DFT results

Ni adatom on free-standing single-layer 1H-MoS2 with a 21.8° tilt boundary of 5- and 7-fold rings containing S-S bonds, where the adatom comes to rest
functional: r2SCAN+rVV10
remark: this method missed its lab check
distance from the sheet's mid-plane: 1.07 angstrom

the gas-phase dissociative electron attachment e⁻ + SiHBr → SiBr + H⁻
functional: r2SCAN-D4//ωB97X-D3(BJ)
remark: not checked against measurements
0 K thermochemical threshold energy: 2.26 eV

(2×1)-reconstructed Si(100) surface with one Si–OH and one Si–H per dimer, all Si–OH on the same side of the row, F atom (bonded to B; one of 3 alike) of intact adsorbed BF3, areal coverage of 0.85 per square nanometer
functional: r2SCAN on r2SCAN+rVV10 geometries
F Bader charge (ground state): -0.86 e
Bader charge of F with the core hole (hole charge included): -0.03 e
screening electrons gained by the adsorbate with the core hole (Bader count, which overstates charge transfer): 0.10
spread of the F 1s initial-state shifts across like atoms (highest minus lowest): 0.32 eV

Si-Si oxidation step for SiGe in aqueous H2O2 (cluster model: SiH2(OH)-Si(GeH3)3), 1 M etchant, +3 explicit H2O, multi-step oxidation
functional: ωB97M-V/SMD//B3LYP-D4
remark: this method missed its lab check
ΔG of the reactant complex vs. separated reactants (25 °C): 21.8 kJ mol⁻¹
free energy of intermediate 1 (adduct) at 25 °C with respect to the separated reactants: 83.8 kJ mol⁻¹
Gibbs energy ΔG of the 2nd intermediate (addition complex) relative to the infinitely separated reactants at 25 °C: 38.6 kJ mol⁻¹
Gibbs energy of the third transition state relative to the separated reactants (Si-O forms, Si-Si breaks, O-O breaks and 2 H transfers, 25 °C): 97.7 kJ/mol
relative Gibbs energy of the post-reaction complex (25 °C, separated reactants as zero): -483.5 kJ mol⁻¹

wurtzite AlN with Sc on 25% of the cation sites, with the dopants filling whole columns along c, stress-free, Al36Sc12N48 cell
functional: PBEsol
piezoelectrically stiffened longitudinal sound velocity along the c axis: 9.20 km/s

a-InGaZnO (In:Ga:Zn = 5:1:6), O atom (bonded to 1 In, 1 Ga and 2 Zn; 2.79 Å from the defect) at an O vacancy holding one H (charge -1; as H on metal; the missing O was bonded to 1 In and 3 Zn; nearest metals Zn at 1.6 Å, Zn at 1.8 Å, In at 2.0 Å, Zn at 2.2 Å and Zn at 3.1 Å)
functional: r²SCAN
remark: such values missed their lab check; a learned potential made the glass; it may ionize in a larger cell; metals trap two of the electrons, and in HSE06 such forms are almost never as stable as charge +1
C_Q(¹⁷O): 2.20 MHz
asymmetry ηQ of the quadrupole coupling tensor: 0.29

cubic In2O3, Si-O pair (Si_In–O_i), charge +2, spin 1/2, on the In site with 6 O at a mean 2.19 Å, about C1 symmetry, nucleus: In with 6 O at 2.07 to 2.49 Å, 3.09 Å from the atom with the most spin
functional: DD-PBE0 on HSE06 geometries
remark: the isotropic part lacks core polarization
isotropic hyperfine coupling constant a_iso for ¹¹⁵In: -26.2 MHz
axial hyperfine parameter b for indium-115 (with A∥ = a + 2b): 2.76 MHz

a-InGaZnO (In:Ga:Zn = 1:3:2), O vacancy holding one H (charge 0; as H on metal; the missing O was bonded to 3 Ga; nearest metals Ga at 1.8 Å, Ga at 1.8 Å, Ga at 2.0 Å, Ga at 3.5 Å and Zn at 3.5 Å)
functional: HSE06
remark: not checked against measurements; a learned potential made the glass; it may ionize in a larger cell
Eq − ½(E_(q−1) + E_(q+1)) (> 0: charge state q never stable): 0.67 eV

amorphous SiO2 with a surface OH density of 4.1 nm⁻², band of the bend of OH bonded to Si (mixed with the antisymmetric Si-O stretch of OH bonded to Si; motion of the slab's own bonds; the 2nd highest in wavenumber of 4 such; one mode per cell) at the reacting site before the step O-H* + HfCl4 → O-HfCl3* + HCl, cell area 1.5 nm²
functional: PBEsol
remark: not checked against measurements; one small patch, and a learned potential made the glass
IR intensity per cell with the field normal to the surface: 4.0 km/mol

amorphous ternary oxide containing gallium and zinc in a mole ratio of 1 to 1, Zn atom (bonded to 4 O at 1.91 to 2.02 Å), quenched structure 2, no defects
functional: LAK on r2SCAN geometries
remark: such values missed their lab check; a learned potential made the glass
⁶⁷Zn NMR quadrupolar coupling parameter C_Q: 21.1 MHz

near-interfacial V_O (N added) in HfO2/Si(001), 0.3 Å into the amorphous HfO2 from interface 1, the upper (001) face of Si against HfO2
functional: r²SCAN
remark: one site in one model; the defect moves or rebonds away from this site; a nearby site is lower; not checked against measurements
passivation reaction energy referenced to molecular N2 (EF at Si mid-gap, negative = exothermic): -2.29 eV
reaction energy ΔE of defect + NH3 → passivated defect + 3/2 H2 (Fermi level at Si midgap, negative when exothermic): -1.30 eV

fluorinated β-Ga2O3(010), with 11.6 F per nm², ligand transfer F* + Sn(acac)2 → acac* + SnF(acac), which hands acac to a top Ga atom (originally bonded to 3 F and 2 O), 1.37 nm² cell
functional: RPBE//r2SCAN+rVV10
remark: not checked against measurements; the surface is metastable, as it has a lower form
reaction energy at infinite separation of both reactants and products: -0.33 eV
ΔE (separated reactants → separated products, most stable surface structure found): -0.67 eV

a-InGaZnO (In:Ga:Zn = 2:2:1), Zn atom (bonded to 4 O; 2.61 Å from the defect) at interstitial H (charge +1; as a hydroxyl; nearest metals Ga at 2.3 Å, Ga at 2.5 Å, Zn at 2.6 Å, In at 2.7 Å and Zn at 3.2 Å)
functional: HSE06 on r2SCAN geometries
remark: such values missed their lab check; a learned potential made the glass
⁶⁷Zn NMR quadrupolar coupling parameter C_Q: -22.9 MHz

decomposition of surface-bound Al(C2H5)F2 to surface-bound AlF2 and C2H5 on aluminum-terminated Al3Ta(110)
functional: harmonic transition-state theory on RPBE//rev-vdW-DF2
200 °C forward rate constant, log10(k/s⁻¹): 3.3
300 °C forward rate constant, log10(k/s⁻¹): 5.0
400 °C forward rate constant, log10(k/s⁻¹): 6.2
log10(k_rev/s⁻¹) at 300 °C, per site at unit coverages: 9.9
base-10 logarithm of the reactive sticking coefficient at 300 °C: -1.7

vacant O site near the junction of GeO2 with the (001) surface of Ge, 0.6 Å into the amorphous GeO2 from interface 1, total charge +1, reaction: among the atoms of Ge-H-Ge, a step that breaks Ge-H and forms Ge-Ge and O-H
functional: HISS
remark: one path at one site in one model; an end point may not be fully relaxed; may include a change elsewhere in the stack; the path dips below its end; the products have a lower arrangement; not checked against measurements
energy change of the reaction (products minus reactants): 0.38 eV

amorphous InGaZnO4, Ga atom (with a share of the trapped electrons; neighbours O at 1.85, 1.88 and 1.94 Å; nearest metal In at 2.69 Å; 3.0 Å from the defect) at interstitial H (charge -1; as a hydroxyl; nearest metals Ga at 2.4 Å, Zn at 2.7 Å, In at 2.7 Å, Ga at 2.9 Å and Ga at 3.0 Å)
functional: r²SCAN
remark: such values missed their lab check; a learned potential made the glass; metals trap two of the electrons, and in HSE06 such forms are almost never as stable as charge +1; includes a lasting rearrangement of the glass
⁷¹Ga quadrupolar coupling constant C_Q: 19.1 MHz
asymmetry ηQ of the quadrupole coupling tensor: 0.43

XeF2 adsorbed on fluorinated wurtzite ZnO(10-10), with 11.9 F per nm², coverage 0.75 per nm², reacted: split into XeF (on O) and F (on Zn), 1 Xe-F bond opened
functional: rev-vdW-DF2//r2SCAN+rVV10
remark: not checked against measurements; the surface is metastable, as it has a lower form; other products may be lower
energy change on reactive adsorption of the gas-phase molecule (negative if exothermic): -0.89 eV

clean tungsten (110) surface, reaction HfCl4 → HfCl3* + Cl* at a full inhibitor layer of bis(dimethylamino)dimethylsilane (bound by SiMe2(NMe2)2 → SiC4H12N* + C2H6N*; 1.3 per nm²), less one molecule per cell,, 1.48 nm² supercell
functional: optB88-vdW//r2SCAN+rVV10
remark: not checked against measurements
transition-state energy referenced to the reactants at infinite separation: -2.35 eV
ETS − EIS, with the adsorbed state as initial state (IS): 0.22 eV
TS energy on the inhibited surface relative to that on the uninhibited surface, each at its best site: 0.09 eV
energy of the adsorbed products relative to the separated reactants: -2.44 eV

TiN(111) surface with 1 ML of F at the lattice positions of the next N layer, reaction Mo(CO)6 → Mo(CO)5* + CO, 0.93 nm² supercell
functional: RPBE//r2SCAN+rVV10
remark: r2SCAN+rVV10 missed its lab check on barriers; the saddle may be that of another motion
ETS − EIS, with the adsorbed state as initial state (IS): 1.72 eV
transition-state energy referenced to the reactants at infinite separation: 1.98 eV

the reaction CH3CH* → CH3* + CH* on N-terminated ε-TaN(10-11)
functional: harmonic transition-state theory on rev-vdW-DF2
remark: this method missed its lab check on barriers
200 °C forward rate constant, log10(k/s⁻¹): 7.2
300 °C forward rate constant, log10(k/s⁻¹): 8.2
400 °C forward rate constant, log10(k/s⁻¹): 9.0
log10(k_rev/s⁻¹) at 300 °C, per site at unit coverages: 1.4

pristine α-Al2O3(0001), etch step *OH + *OH → *O + H2O(g) (H2O forming from OH and a neighbouring OH; once the site has reacted with 2 HCl), 1.37 nm² surface cell
functional: r2SCAN+rVV10
remark: not checked against measurements; the initial surface may have a lower form
ΔE_rxn including desorption of the products: 2.89 eV
reaction energy to the adsorbed products, before desorption: 1.50 eV

rock-salt MgO supercell with 1 of its 16 Mg atoms replaced by Be, (111)-oriented film under -2% biaxial strain, space group Cm
functional: PBEsol
remark: not checked against measurements
strain energy relative to the unstrained cell: 14.6 meV per formula unit
⟨σ∥⟩ (tension positive): -7.3 GPa

the aqueous cleavage of the Si-Ge bond of SiH2(GeH3)-GeH3 (a cluster model of SiGe) by HO2⁻ (keeping its O-O bond), 3 further explicit waters, etchant at 1 mol/L, associative path
functional: r2SCAN-D4/SMD//B3LYP-D4
remark: this method missed its lab check
ΔG of the reactant complex vs. separated reactants (25 °C): 21.2 kJ mol⁻¹
ΔG_TS1 relative to the sum of the isolated reactants (Si–O bond making, T = 25 °C): 30.7 kJ mol⁻¹
free energy of intermediate 1 (adduct) at 25 °C with respect to the separated reactants: 13.9 kJ mol⁻¹
relative free energy of the bond-cleaved second intermediate bearing a new group on its center (25 °C, sum of isolated reactants set to zero): 33.0 kJ mol⁻¹
Gibbs free energy of TS3 (H transfer) relative to the separated reactants at 25 °C: 28.9 kJ mol⁻¹
relative Gibbs energy of the post-reaction complex (25 °C, separated reactants as zero): -39.8 kJ mol⁻¹

the reaction SiH2OH* → SiHOH* + H* on Mo(110)
functional: rev-vdW-DF2
Si-H separation at the saddle point for the dissociating bond: 1.93 angstrom
imaginary frequency of the transition state (magnitude, rigid slab): 436 1/cm
net Bader charge of the adsorbate at the transition state: -0.55 e
ZPVE correction to the forward barrier height: -0.06 eV

a-InGaZnO (In:Ga:Zn = 1:1:2), Zn atom (bonded to 4 O; to 5 O without the defect; 2.36 Å from the defect) at an O vacancy holding two H (charge 0; as two H on metals; the missing O was bonded to 1 In, 1 Ga and 2 Zn; nearest metals In at 1.9 Å, Zn at 2.4 Å, Zn at 2.4 Å, Ga at 2.7 Å and Zn at 3.4 Å)
functional: r²SCAN
remark: not checked against measurements; a learned potential made the glass; includes a lasting rearrangement of the glass; with the core hole its sign may differ
Zn 1s binding energy shift without final-state effects, relative to the Zn average in the defect-free film: 0.14 eV
Zn 1s binding energy shift without final-state effects, relative to the same atom in the absence of the defect: -0.07 eV

model Cu native oxide (Cu2O(100), [μ-OH] = 5.6 nm⁻²) vs. model SiOCH (methylated a-SiO2, [Si-CH3] = 2.8 nm⁻², [OH] = 1.4 nm⁻²), initial uptake of tricarbonyl(trimethylenemethane)ruthenium after the inhibitor bis(dimethylamino)dimethylsilane (100 Pa; a full layer wherever it stays), precursor partial pressure 10 Pa
functional: transition-state theory on rev-vdW-DF2//r2SCAN+rVV10 (no better than guessing on published processes)
remark: this method missed its lab check on sticking probabilities; first steps on ideal surfaces, not a film's selectivity; one patch of a glass that a learned potential made; the limits are for a further step that takes 1 s or no time; the slab may have a lower form; this approach missed its lab check on selectivity; uptake on SiOCH may be too high; uptake on oxidised Cu is rough
lower limit of log10 of the uptake rate on oxidized Cu over that on SiOCH at 150 °C: 5.1
lower limit of log10 of the uptake rate on oxidized Cu over that on SiOCH at 250 °C: 4.2
lower limit of log10 of the uptake rate on oxidized Cu over that on SiOCH at 350 °C: 3.4
upper limit of log10 of the uptake rate on oxidized Cu over that on SiOCH at 150 °C: 12.4
upper limit of log10 of the uptake rate on oxidized Cu over that on SiOCH at 250 °C: 10.0
upper limit of log10 of the uptake rate on oxidized Cu over that on SiOCH at 350 °C: 8.3

rutile cell of 8 TiO2 formula units with 2 Ti replaced with Al and 1 O atom removed, lowest-energy arrangement considered, +2% biaxial epitaxial strain, (110) film, space group Cm, No. 8, ideal rutile axes ordered a ≤ b
functional: r2SCAN+rVV10
remark: not checked against measurements; from finite fields, so perhaps 2-3% low
ε∞,aa: 5.05
ε∞ along b: 5.05
electronic (ion-clamped) permittivity along c: 5.75

Ge in place of one Si atom 2.7 Å below the Si-terminated hexagonal MoSi2(10-11) surface
functional: RPBE on rescaled rev-vdW-DF2 geometries
remark: the same calculation in rev-vdW-DF2 missed its lab check on pure metals
Ge-for-Si substitution energy vs. solid germanium and silicon: 0.69 eV
ΔE_seg (this site minus the equivalent site at 4.5 Å depth): -0.03 eV

BH2F adsorbed on Ir(211)
functional: optB88-vdW//rev-vdW-DF2
remark: the same calculation in rev-vdW-DF2 missed its lab check; a bond is so stretched that an adsorbate may be little more than its pieces; some starts fell apart, so it may be short-lived
E_ads (negative if bound): -1.20 eV
formation energy referenced to gas-phase BH3, HF and H2: -2.66 eV

amorphous ternary oxide containing gallium and zinc in a mole ratio of 2 to 1, Ga atom (bonded to 5 O; 3.85 Å from the defect) at interstitial H (charge -1; as a hydroxyl; nearest metals Ga at 2.5 Å, Ga at 2.5 Å, Zn at 2.6 Å, Zn at 2.7 Å and Ga at 3.1 Å)
functional: HSE06 on r2SCAN geometries
remark: such values missed their lab check; a learned potential made the glass; metals trap two of the electrons, and in HSE06 such forms are almost never as stable as charge +1; includes a lasting rearrangement of the glass
⁷¹Ga quadrupolar coupling constant C_Q: 15.1 MHz

LiCaSn (No. 187), after r2SCAN structural relaxation
functional: HSE06
G/A (ballistic) across (0001): 0.182 ×10¹⁵ S/m²
G/A (ballistic) across (10-10): 0.222 ×10¹⁵ S/m²
G/A (ballistic) across (11-20): 0.227 ×10¹⁵ S/m²
G/A (ballistic) across (10-11): 0.223 ×10¹⁵ S/m²

gaseous ZrCl4(NMe3)⁺, doublet, in loosely held pieces, cation of: tetrachloro(trimethylamine)zirconium
functional: ωB97X-D3(BJ)
Zr Hirshfeld charge: 0.65 e
least positive Hirshfeld charge at a single Cl center: -0.15 e
highest net charge on an individual chlorine atom from Hirshfeld population analysis: -0.10 e
Zr Hirshfeld spin population: 0.00
Hirshfeld spin population per Cl atom: 0.00